Computed values

Within HSE06 on r2SCAN geometries, an In atom (neighbours O at 2.08, 2.10 and 2.24 Å; H at 1.68 Å; nearest metal In at 3.37 Å; 1.68 Å from the defect) at an O vacancy holding one H (charge 0; as H on metal; the missing O was bonded to 2 In and 1 Zn; nearest metals In at 1.9 Å, In at 2.3 Å, Zn at 2.4 Å, In at 3.2 Å and Zn at 3.3 Å) in amorphous InGaZnO4 of low density (5.53 g/cm³) (remark: a learned potential made the glass; this form is never the stable one in HSE06) is found to have a s-like net spin within the atom's PAW radius of -0.005 electrons, a p-projected spin density integrated over the atomic PAW sphere of 0.003 electrons and an on-site d spin population (PAW sphere) of 0.005 electrons.